DFT results

With r2SCAN, we obtain for the N_O–Si_Zr center in monoclinic ZrO2 (charge -1, on the O site with 4 Zr at 2.15 to 2.27 Å) a Bader charge on a single Zr atom at 2.9 Å from the defect centre of 2.64 e, a Bader charge on a single O atom at 3.1 Å from the defect centre of -1.36 e, a Bader charge on a single O atom at 3.2 Å from the defect centre of -1.29 e, a Bader charge on a single O atom at 3.4 Å from the defect centre of -1.36 e, a Bader charge on a single Zr atom at 3.5 Å from the defect centre of 2.63 e and a Bader charge on a single O atom at 3.6 Å from the defect centre of -1.29 e.